First-principles data

At the r2SCAN+rVV10 level, the band of the antisymmetric C-H stretch of CH3 bonded to N (the higher in wavenumber of 2 such; 4 modes per cell) at the reacting site after the step O-SiMe3* + SiH(NMe2)3 → O-SiH(NMe2)2* + SiMe3(NMe2) (earlier: SiMe3(NMe2) binds at O-H and loses NMe2 as HNMe2) on (101) surface of α-cristobalite SiO2 with 4.9 Q³ silanols/nm² (1.6 nm² supercell) (remark: such values missed their lab check in r2SCAN+rVV10; the product may have lower forms) shows a mean harmonic wavenumber weighted by IR intensity of 3103 1/cm, a ν_anh (Morse estimate) of 2971 1/cm and a harmonic wavenumber with deuterium substituted for hydrogen of 2298 1/cm.